formula  symmetry  case  method  remark  result  experimental value
pair of neutral Be and Kr atoms in vacuum  -  lowest state found, referenced to the free atoms  scalar-relativistic CCSD(T)  not checked against measurements  pair interaction energy at an interatomic distance of 0.1 Å 10008.6 eV; pair interaction energy at an interatomic distance of 0.125 Å 6931.7 eV; pair interaction energy at an interatomic distance of 0.15 Å 5010.5 eV; pair interaction energy at an interatomic distance of 0.2 Å 2873.6 eV; pair interaction energy at an interatomic distance of 0.25 Å 1825.3 eV; pair interaction energy at an interatomic distance of 0.3 Å 1254.5 eV  -
GaAs (F-43m) with Be on 1.56% of the Ga sites (3.4×10²⁰ cm⁻³)  -  periodic array of neutral dopants, at the undoped r2SCAN lattice, no spin-orbit coupling  r2SCAN  not checked against measurements  height of the L valley above the bottom of the conduction band in the pure host 0.410 eV; shift of the L-point conduction band valley relative to E_C after doping -0.012 eV  -
amorphous InGaZnO4 generated with a cooling rate of 3 K/ps  -  Ga atom (bonded to 4 O at 1.84 to 1.87 Å), quenched sample no. 3, free of defects  LAK on r2SCAN geometries  such values missed their lab check; a learned potential made the glass; the sign means little, as η is near 1  ⁷¹Ga quadrupole coupling constant (C_Q) -14.4 MHz  -
rock-salt ZrN  Fm-3m  -  RPBE  -  unit-cell parameter a 4.6188 Å  a = 4.56 Å (cubic, 298 K)
near-interfacial V_O defect with one H atom added, a-Al2O3 on a-InGaZnO4  -  1.2 Å into the a-Al2O3 from interface 1  HSE06  one site in one model; the passivant doesn't stay bonded at the defect  net spin moment, q = +1 0.00 μ_B; d(H–O), shortest bond of the H atom, q = +1 1.001 Å; q_IAO(H), charge state +1 0.36 e  -
nitrogen atom adsorbed on the (111) surface of iridium  -  N coverage 5.2 atoms/nm² (3 per cell), most weakly bound adatom at its most stable site, the rest staying adsorbed  rev-vdW-DF2  metastable, as a structure with two adatoms bonded lies lower  height of N relative to the top atomic plane of the clean surface 1.21 Å; N–Ir nearest-neighbour distance 1.97 Å; nearest-neighbor N–N distance between this atom and the rest of the layer 4.73 Å; Bader charge on N -0.65 e  -
bare Mo(110)  -  reaction TiCl3* → TiCl2* + Cl* (further dissociation; following TiCl4 → TiCl3* + Cl*; the grafted Ti is bonded to three Mo of the surface), 1.12 nm² cell  r2SCAN+rVV10  -  Bader charge on the reacting Mo atom in the transition state 0.08 e; Bader charge on the reacting Ti atom in the transition state 1.28 e; Bader charge on the reacting Cl atom in the transition state -0.69 e  -
diamond cubic Si  -  defect pair of a substitutional nitrogen atom and the oxygen interstitial, charge 0, C1 symmetry, local vibrational mode: the 2nd highest of 4  HSE06 at r2SCAN's lattice  -  ω_harm (64-site cell, 1 k-point) 763 cm-1  -
a-SiO2 with a surface OH coverage of 4.1 per nm²  -  reaction O-H* + Hf(NMe2)4 → O-Hf(NMe2)3* + HNMe2 (Hf(NMe2)4 = tetrakis(dimethylamido)hafnium) at a full inhibitor layer of butanoic acid (bound by nPrCOOH + OH* → C4H7O2* + H2O; 3.4 per nm²), surface cell area 1.45 nm²  r2SCAN+rVV10  not checked against measurements; an unconfirmed saddle; one patch of a glass that a learned potential made; the slab has a lower form  apparent activation energy relative to the separated reactants 0.33 eV; E_a from the adsorbed state 1.16 eV  -
amorphous In-Ga-Zn-O (In:Ga:Zn = 2:1:3)  -  Zn atom (bonded to 4 O at 1.90 to 2.05 Å), quenched sample no. 2, free of defects  HSE06 on r2SCAN geometries  such values missed their lab check; a learned potential made the glass  electric quadrupole interaction constant C_Q(⁶⁷Zn) -22.5 MHz  -
reaction RuCp2(g) + SiCl4(g) + 7 H2(g) → RuSi(s) + 5 C2H4(g) + 4 HCl(g)  -  -  ωB97M-V with measured sublimation enthalpies and rev-vdW-DF2's formation energy of the solid  this method missed its lab check  change in enthalpy on reaction, ΔH, at 298 K 1.85 eV  -
a-Y2O3  -  reaction Y-O + H2O → Y-OH + H-O of one molecule with one Y-O bond, at one 2.27 Å bond picked for a low product and as typical, with the attacked Y bonded to 7 O, and the leaving O to 4 Y at angles of 93°, 123° and 133° to the bond  r2SCAN on r2SCAN+rVV10 geometries  barely checked against measurements; a learned potential made the glass; other bonds change too; probably about 0.2 eV too low, to judge by coupled cluster on molecules; the search is unsure in glasses with a metal; the attacked bond doesn't fully break  E_TS (vs. free gas + empty glass) 1.08 eV; E_TS − E(lowest state of the molecule beside the bond) 0.45 eV  -
regular In–O linkage near the interface of an amorphous Al2O3 film on a bixbyite In2O3(001) surface  -  0.6 Å into the bixbyite In2O3 from interface 2, total charge 0, reaction: In-O + H2O → In-OH + H-O  HISS  one path at one site in one model; not checked against measurements  reverse energy barrier 0.31 eV  -
monoclinic ZrO2(010) sandwiched between TiN(001) electrodes with an excess of 5.5 O atoms/nm²  -  Zr atom (bonded to 8 O at 2.10 to 2.53 Å; 3.2 Å from the defect's centre; 3.0 Å into the monoclinic ZrO2(010) from the electrode's outer plane) at H on O's site (2.0 Å into the monoclinic ZrO2(010) from the electrode's outer plane) in a stack  r2SCAN ΔSCF  atoms' shifts narrowly missed their lab check; one small model of the interface; includes a wider rearrangement of the stack; atoms move off their sites; a final state screened by an electron from the metal, up to 1 eV under the poorly screened one; the oxide's binding energies are probably too high  shift in Zr 3d core-electron binding energy (CEBE) on going from ZrF4 gas (vacuum-level zero) to the solid (Fermi-level zero) -8.80 eV  -
amorphous Si2N2O (1.7 NH2/nm², 3.4 OH/nm², 3.4 NH/nm²)  -  reaction AsH3 → AsH2* + H* (with the H going to the surface's N or O, opening one of the surface's Si-N bonds), surface cell area 1.18 nm²  rev-vdW-DF2//r2SCAN+rVV10  r2SCAN+rVV10 missed its lab check on barriers; its edge-sharing tetrahedra may be unusually reactive; one patch of a glass that a learned potential made; the slab has a lower form  E_a from the adsorbed state 1.68 eV; apparent activation energy relative to the separated reactants 1.42 eV  -
monoclinic (P21/c) Hf0.5Zr0.5O2 with Ba on 3.12% of the cation sites and compensating vacancies on 1.56% of the O sites  -  clamped to the polar phase's (001) plane at +2% biaxial strain, in its own lowest orientation, one quasi-random Zr16Hf15BaO63 cell  r2SCAN  not checked against measurements  mean strain-clamped static permittivity, electronic plus ionic 19.3; static permittivity normal to the film at fixed strain, with its long axis in the film's plane and its twofold axis in the film's plane 21.4; mean optical dielectric constant 4.67; lowest principal static dielectric constant at constant strain 16.4; intermediate principal static dielectric constant (strain-clamped) 19.9; maximum principal static dielectric constant, strain-clamped 21.5  -
corundum (Al2O3)  -  defect pair of a zirconium-for-aluminum substitution and the hydrogen interstitial, charge 0, C3 symmetry, local vibrational mode: the 2nd highest of 2, 2-fold degenerate  r2SCAN  -  kinetic energy distribution (KED) fraction for the H atom in the defect 0.93  -
complex formation in water (SO3²⁻ + [Fe(H2O)6]³⁺ ⇌ [Fe(SO3)(H2O)5]⁺ + H2O)  -  ligand, in any protonation state: sulfite  PBE0-D3(BJ)/SMD//B3LYP-D4 with 12 explicit outer waters  the same calculation in ωB97M-V/SMD missed its lab check; the method's mean absolute error on like measurements is 2.2 log units  log K for binding at 25 °C 11.6  -
an O vacancy in amorphous In-Ga-Zn oxide (In:Ga:Zn = 1:3:6)  -  154-atom sample no. 5  r2SCAN + transition-state theory  a learned potential made the glass; not checked against measurements  E_a from an Arrhenius fit of the defect diffusivity over 100–400 °C, charge state +2 1.60 eV; log10 D_0 (cm²/s), q = +2, 100–400 °C -1.1  -
monoclinic HfO2  P2_1/c, no. 14  rhenium-for-hafnium substitution, μ_tot(q = +2) = 1 μB, μ_tot(q = +1) = 2 μB  HISS + one-dimensional multiphonon theory with HSE06 coupling  the host also self-traps holes; from an extrapolated curve; such values missed their lab check badly, and real capture can be far faster  direct MPE hole capture cross section at room temperature (initial charge +1) 2e-21 cm²  -
the reaction CH3CH2OH* → CH3CH2O* + H* on Ru(0001) precovered with 1.9 (Cp) per nm²  -  1.59 nm² cell  harmonic transition-state theory on RPBE//rev-vdW-DF2  any barrier to entering the layer is left out  log10 of the reactive sticking coefficient at 300 °C, neglecting site blocking by the layer -10.2  -
gas-phase reaction InCl2(NEtMe) → InCl2(NHMe) + C2H4  -  -  transition-state theory on ωB97M(2)//ωB97M-V  not checked against measurements  log10[k∞(200 °C)/s⁻¹] -17.4; log10[k∞(300 °C)/s⁻¹] -12.0; log10[k∞(400 °C)/s⁻¹] -8.2  -
CoCp(CO) adsorbed on Al/Co-terminated CoAl(110)  -  -  rev-vdW-DF2  -  length of the longest C-C bond within the adsorbed species 1.44 Å; length of the C–O bond in the adsorbed state 1.26 Å  -
zinc blende GaN with Y on 25% of the cation sites  -  stress-free, one quasi-random Ga36Y12N48 cell  r2SCAN+rVV10  not checked against measurements  energy above the wurtzite phase 78.2 meV per formula unit  -
Ti(N(CH3)2)2Cp adsorbed on Si-terminated C54-TiSi2(111)  -  -  rev-vdW-DF2  -  intra-adsorbate C–C bond length 1.42 Å  -
slab model of the orthorhombic Pca21 ZrO2 (111) surface (free-standing, 5 cation layers)  -  polar axis [001], no adsorbates  r2SCAN+rVV10  not checked against measurements; the k-mesh can miss a band edge  EA (bulk band edge, positive polar face) 2.34 eV; bulk-referenced electron affinity (negative polarization face) 3.78 eV  -
intermediate in the aqueous cleavage of the Si-H bond of SiH3-H by HF  -  3 further explicit waters, etchant at 1 mol/L, associative path; at this point: adduct  B3LYP-D4/C-PCM  -  Si–H distance to the leaving group 1.569 Å; length of the new Si-F bond 1.930 Å; angle between the newly bound group and the leaving group at the reaction center 176 degrees  -
hydrogenated amorphous silicon nitride (SiN:H) with 20% H (modelled as Si44N62H26)  -  reaction Si-H + NH3 → Si-NH2 + H2 of one molecule with one Si-H bond, at one 1.49 Å bond picked for a low product, with the attacked Si bonded to 1 H and 3 N, and the leaving H to 1 Si  transition-state theory on r2SCAN+rVV10  not checked against measurements; the glass is a bond-switching model; may be several orders of magnitude too high; no tunnelling or back reaction  log10 rate coefficient (s⁻¹, molecule already at the bond, 25 °C) -32.3; log10(r/s⁻¹) for the per-bond rate r at 25 °C and an equilibrium gas pressure of 1 bar -32.3  -
α-NbO2  I41/a  Br on O's site, on the 16f site with 3 Nb neighbours at a mean 2.04 Å  DD-RSH-CAM  a lower state may be missing; a further charge may be stable; this method missed its lab check  highest thermodynamically stable charge state 1 e; lower end of the stable charge-state range 0.00 e  -
wurtzite AlN doped with 25% Sc on the cation sites  -  (0001) layer biaxially strained by 0%, one Al36Sc12N48 quasirandom cell, no configurational averaging  r2SCAN+rVV10  -  volume per cation 22.44 Å³; axial ratio 1.552; mean internal coordinate u 0.3910; σ_in-plane, mean (+ tensile, − compressive) 0.0 GPa  -
cuprite Cu2O  -  defect pair of a nitrogen-for-oxygen substitution and a nitrogen-for-oxygen substitution, q = -1, D2d  HSE06 at r2SCAN's lattice  -  N–Cu separation averaged over 4 neighbouring Cu atoms around the defect's other N atom 1.807 Å; average N–Cu bond length over 4 bonds to one of the two N atoms in the defect 1.806 Å  -
clean AlN(10-10) surface  -  Br atom (bonded to Al of the surface) of reacted HBr (split into Br (on Al) and H (on N)), surface concentration Γ = 1.08 nm⁻²  r2SCAN ΔSCF on r2SCAN+rVV10 geometries  its lab check passed, but had no case like this; other products may be lower  Br 3d5/2 binding energy (referenced to the vacuum level of the adsorbate-free surface, calibrated to one measured line) 73.64 eV  -